At the PET-OMAD-S (machine-learned potential) level, CaO₂Zn (space group Pmmn, no. 59) (-1.2% biaxial strain in the (001) plane) shows a volume of 11 Å³/atom.

At the DFT-PBEsol level, AgIn (space group P4mm, no. 99) (started as Cmm2) shows a volume of 20 Å³/atom.

At the vdW-DF-C09 level, 1T-molybdenum diselenide shows a volume of 20 Å³/atom.

At the PET-MAD-S 1.6 (machine-learned potential) level, Ti3AlC2 (space group P63/mmc) (-1% biaxial strain in the (11-20) plane) shows a volume of 13 Å³/atom.

At the BEEF-vdW level, MgOSc₂ (space group R3̄m, no. 166) shows a volume of 17 Å³/atom.

At the PET-OMat-S+D3(BJ) (machine-learned potential) level, Be₄Se₅Zn (space group I4̄m2, no. 119) shows a volume of 18 Å³/atom.

According to SevenNet-0 (machine-learned potential), RuGe4 (space group P3121) has a volume of 18 Å³/atom.

According to PET-OMat-S (machine-learned potential), GaNi₅P (space group P4/mmm, no. 123) (-0.8% biaxial strain in the (100) plane) has a volume of 11 Å³/atom.